First-principles data

HSE06 with spin-orbit coupling run on MgCd2Te3 (space group Cc) finished: calculated band gap = 1.86 eV
hybrid DFT (HSE06) run on Mg4Ti3O10 (space group P1) finished: calculated band gap = 4.99 eV
hybrid DFT (HSE06) run on BaSr2(AsO4)2 (space group R-3m) finished: calculated band gap = 6.10 eV
r2SCAN+rVV10 run on Be2TeS (space group Pna2_1) finished: calculated band gap = 3.09 eV
GW (G0W0 from r2SCAN) run on c-boron arsenide, start: r²SCAN finished: calculated band gap = 2.06 eV; vs observed: band gap 1.82 eV (zincblende)
hybrid DFT (HSE06) run on ruthenium tetroxide (RuO4) (space group C2/c) finished: calculated band gap = 3.51 eV
HSEsol run on Sr2TiGeO6 (space group Fm-3m) finished: calculated band gap = 4.51 eV
hybrid DFT (HSE06) run on BaSi2O5 (space group P21/c) finished: calculated band gap = 6.56 eV